Ti-doped tetragonal Hf0.5Zr0.5O2 (P42/nmc) with 12.5% of the cation sites substituted, in-plane lattice fixed to the polar phase's (111) plane at -2% biaxial strain, most stable orientation of this phase, one Hf14Zr14Ti4O64 special quasirandom structure | HSE06 on r²SCAN+rVV10 geometries (remark: not checked against measurements; the tetragonal cell is distorted, and is tetragonal only on average) | calculated band gap (counting any defect levels) 4.86 eV
adsorbate-free Co(0001), Cl atom (bonded to Ta, and to Co of the surface; one of 2 alike) of intact adsorbed TaCl5, adsorbed at an areal density of 1.19/nm² | r²SCAN ΔSCF on r²SCAN+rVV10 geometries (remark: not checked against measurements) | core-level Cl 2p3/2 binding-energy shift (relative to Cl bonded to Ta in gaseous TaCl5, a mean over 5 such atoms, after adding the adsorbate-free surface's work function) -2.18 eV | initial-state part of the Cl 2p3/2 shift (relative to Cl bonded to Ta in gaseous TaCl5, a mean over 5 such atoms, after adding the adsorbate-free surface's work function) 0.34 eV | final-state (screening) part of the Cl 2p3/2 shift (relative to Cl bonded to Ta in gaseous TaCl5, a mean over 5 such atoms, after adding the adsorbate-free surface's work function) -2.52 eV
monoclinic gallium sesquioxide, Fe–S complex (FeGa–SO), charge +2, spin 5/2, on the O site with 3 Ga at a mean 1.91 Å and the Ga site with 6 O at a mean 2.00 Å, about C1 symmetry, nucleus: O with 3 Ga at 1.88 to 2.13 Å and 1 Fe at 2.02 Å, 2.02 Å from the atom with the most spin | HSE06 | isotropic ¹⁷O hyperfine coupling a -10.9 MHz | axial ¹⁷O hyperfine coupling b (A∥ = a + 2b) -3.07 MHz | quadrupole coupling eQVzz/h of ¹⁷O -2.78 MHz | field-gradient asymmetry η 0.30 | net spin on the atom (in its Voronoi cell) 0.098 electrons | net s spin on the atom (in its PAW sphere) 0.007 electrons
gallium mononitride, Be–vacancy complex (BeGa–VGa), charge -2, spin 1, about C1 symmetry, nucleus: Ga with 4 N at 1.92 to 1.95 Å, 3.94 Å from the atom with the most spin | DD-PBE0 on HSE06 geometries (remark: the isotropic part lacks core polarization) | isotropic ⁶⁹Ga hyperfine coupling a -46.7 MHz | axial ⁶⁹Ga hyperfine coupling b (A∥ = a + 2b) 1.61 MHz
a-In-Zn-O (cation ratio In:Zn = 1:2), O atom (bonded to 2 In and 2 Zn; 2.83 Å from the defect) at interstitial H (charge -1; as a hydroxyl; nearest metals In at 2.5 Å, In at 2.6 Å, In at 2.8 Å, In at 2.9 Å and In at 3.3 Å) | LAK on r²SCAN geometries (remark: such values missed their lab check; a learned potential made the glass; metals trap two of the electrons, and in HSE06 such forms are almost never as stable as charge +1; includes a lasting rearrangement of the glass) | quadrupole coupling C_Q of ¹⁷O -0.90 MHz
a-Ga-Zn-O (cation ratio Ga:Zn = 1:2), O atom (bonded to 1 Ga and 2 Zn; 3.90 Å from the defect) at an O vacancy (charge +2; the missing O was bonded to 2 Ga and 1 Zn; nearest metals Zn at 2.8 Å, Ga at 2.9 Å, Ga at 3.0 Å, Zn at 3.0 Å and Ga at 3.3 Å) | r²SCAN (remark: not checked against measurements; a learned potential made the glass; includes a lasting rearrangement of the glass; without the cell's charged background, about 0.2 eV higher per unit of positive charge; with the core hole its sign may differ) | initial-state O 1s binding-energy shift (relative to its element's mean in the defect-free film) -0.20 eV | initial-state O 1s binding-energy shift (relative to the same atom without the defect) 0.16 eV
Rh(CH2CHCH2)(CH2CHCH)(ads) → Rh(CH2CHCH2)(ads) + CH2CHCH(ads) on RhAl(110) (Al/Rh termination, Al precoverage 11.9 nm⁻²), lateral cell area: 1.01 nm² | harmonic transition-state theory on RPBE//rev-vdW-DF2 (remark: DFT didn't follow the whole path) | log10 of the forward rate constant in s⁻¹ (200 °C) 9.1 | log10 of the forward rate constant in s⁻¹ (300 °C) 9.8 | log10 of the forward rate constant in s⁻¹ (400 °C) 10.3 | log10 of the backward rate constant in s⁻¹ (300 °C, per site at unit coverages) -4.7
hydroxylated wurtzite ZnO(0001) (5.6 bridging OH/nm²), surface O atom (bonded to H and Zn, and to Ti of the adsorbate; 0.7 Å above the adsorbate-free surface's top heavy atom) beside the adsorbed product of the step O-H* + Ti(OiPr)4 → O-Ti(OiPr)3* + iPrOH, adsorbed at an areal density of 0.92/nm² | r²SCAN ΔSCF on r²SCAN+rVV10 geometries (remark: its lab check passed, but had no case like this; the slab has an unscreened polarization field; the product may have lower forms) | final-state (screening) part of the O 1s shift (relative to the substrate's own line) 1.06 eV
LaCl3(10-10), reaction La* + 3 Cl* + 2 HCOOH(g) → La vacancy + LaCl(HCOO)2(g) + 2 HCl(g) at a top La atom (originally bonded to 8 Cl), A = 1.96 nm² per surface cell | ωB97M-V//r²SCAN+rVV10 (remark: r2SCAN+rVV10 missed its lab check on which materials etch) | overall reaction energy per atom removed 5.01 eV
Si0.5Ge0.5(100) with all dimers as OH–Si–Ge–H, alternating in orientation along the row, surface O atom (bonded to Si, and to Ti of the adsorbate; level with the adsorbate-free surface's top heavy atom) beside the adsorbed product of the step O-H* + Ti(NMe2)4 → O-Ti(NMe2)3* + HNMe2, adsorbed at an areal density of 0.82/nm² | PBEsol ΔSCF on r²SCAN+rVV10 geometries (remark: its lab check passed, but had no case like this; one random arrangement of the alloy; the product may have lower forms) | core-level O 1s binding energy (from the vacuum level of the adsorbate-free surface, calibrated to one measured line) 534.79 eV
Al2O3/GaN(0001), N dangling bond (backed by three Ga) with O in place of the N (charge 0; 1.2 Å into the GaN from the interface at the N face (000-1) of GaN; nearest its centre are O at 0.0 Å, Ga at 1.9 Å and Ga at 1.9 Å) in a stack | PBEsol on HSE06 geometries (remark: atoms' shifts narrowly missed their lab check; one small model of the interface; the glass has partly ordered) | initial-state Ga 2p binding-energy shift caused by the defect (mean over 3 atoms 1.9 Å from the defect's centre) 0.06 eV | initial-state N 1s binding-energy shift caused by the defect (mean over 3 atoms 3.0 Å from the defect's centre) -0.02 eV | initial-state Ga 2p binding-energy shift caused by the defect (one atom 3.0 Å from the defect's centre) -0.01 eV | initial-state N 1s binding-energy shift caused by the defect (mean over 6 atoms 3.2 Å from the defect's centre) 0.09 eV | initial-state O 1s binding-energy shift caused by the defect (one atom 3.5 Å from the defect's centre) -0.10 eV | initial-state O 1s binding-energy shift caused by the defect (one atom 3.6 Å from the defect's centre) -0.08 eV
a shorted capacitor of tetragonal (P4mm) PbZr0.5Ti0.5O3 (001) between Ir-ended IrAl(001) electrodes, 17 cation planes thick, ending in (Zr,Ti)O2, ordered alloy, CsCl-type IrAl strained to fit the film, abrupt single-domain model | PBEsol on r²SCAN+rVV10 geometries (remark: the same calculation in HSE06 missed its lab check; the electrode is strained by up to 5.7%; sensitive to the k-mesh; carriers spilled into the film in r2SCAN+rVV10, so barriers and fields reflect a pinned band edge, not the interface) | electron barrier (interface that the polarization points away from) 0.93 eV | electron barrier (interface that the polarization points toward) -0.26 eV | hole barrier (interface that the polarization points away from) 1.49 eV | hole barrier (interface that the polarization points toward) 2.67 eV
Al3InP4 (P-43m), substitutional Ni impurity at the Al site (NiAl), alloy with ordered site occupancies | DD-RSH-CAM (remark: a charge may not be stable; this method missed its lab check) | highest stable charge 1 e
hafnium diboride (P6/mmm), Mn diffusion via vacancies, occupying the Hf lattice site, associated with a missing Hf atom | optB86b-vdW on r²SCAN geometries (remark: the same calculation in r2SCAN missed its lab check; may not be converged with the cell's size) | activation energy of diffusion at a fixed vacancy concentration 5.26 eV
gas-phase reaction NbCl5 + PH3 → Nb(PH2)Cl4 + HCl | PW6B95-D3(BJ)//ωB97X-D3(BJ) (remark: the same calculation in ωB97M-V missed its lab check on transition metals' reaction enthalpies) | reaction enthalpy at 298 K 63.3 kJ/mol
InAl3As4 (P-43m), interstitial Cl, an ordered alloy | r²SCAN with HSE06 band edges (remark: a lower state may be missing) | zero phonon line (electron capture at charge 0) 1.50 eV | relaxation energy (electron capture at charge 0) 1.34 eV